First-principles data

| Formula | Case | Functional | Remark | Result |
|---|---|---|---|---|
| SiMe3(NEt2) adsorbed on TiN(111), with a full layer of O in the places of the next N | molecularly adsorbed at 1.08 per nm² | rev-vdW-DF2 | an idealized termination; a bond of the surface opens | closest bonding distance of adsorbate N to surface Ti 2.16 angstrom |
| N₂O adsorbate on a clean TiO₂(101) substrate (anatase phase) | molecularly adsorbed at 0.86 per nm² | r2SCAN+rVV10 | - | closest bonding distance of adsorbate N to surface Ti 2.50 angstrom; maximum change in N–O bond length upon adsorption -0.011 angstrom; largest change in N-N bond length on adsorption 0.000 angstrom |